Calculated properties

1. In4BP5 in R3m, no. 160, at the lattice parameters of Ga4BP5: LDA density of states within about 0.2 eV of the Fermi level 0.069 states/eV per atom
2. Zn7Rh in Fm-3m, no. 225, at the lattice parameters of RhPd7: PBEsol (remark: doubtful) density of states within about 0.2 eV of the Fermi level 0.339 states/eV per atom
3. Ni2LaMgAs2 in P-3m1, no. 164: SCAN density of states within about 0.2 eV of the Fermi level 0.459 states/eV per atom
4. Np in P4/nmm, no. 129, +3% isotropic strain within the (001) plane: v2-sregTM density of states within about 0.2 eV of the Fermi level 2.585 states/eV per atom, mean Fermi velocity 1.791 10⁵ m/s
5. Nb7V in P4/mmm, no. 123: HSE12 density of states within about 0.2 eV of the Fermi level 1.139 states/eV per atom
6. TaTe2 in Fmm2, no. 42: HSE12 density of states within about 0.2 eV of the Fermi level 0.675 states/eV per atom, mean Fermi velocity 3.484 10⁵ m/s
7. Ni5AgSe in P4/mmm: HSE06 density of states within about 0.2 eV of the Fermi level 0.495 states/eV per atom
8. Au6PtAg in I4/mmm, no. 139: MS0 density of states within about 0.2 eV of the Fermi level 0.330 states/eV per atom
9. PtCeSi in I4_1md, no. 109, at 4.5 GPa: r2SCAN density of states within about 0.2 eV of the Fermi level 1.425 states/eV per atom
10. TiCo2Si2 in I4/mmm, no. 139: PBEsol density of states within about 0.2 eV of the Fermi level 0.542 states/eV per atom
11. SnAg3 in P6_3/mmc, no. 194: optB88-vdW density of states within about 0.2 eV of the Fermi level 0.271 states/eV per atom, energy relative to the Pmmn structure 6.24 meV/atom
12. BiAu2Sr2 in Cmmm, no. 65: mBEEF density of states within about 0.2 eV of the Fermi level 0.269 states/eV per atom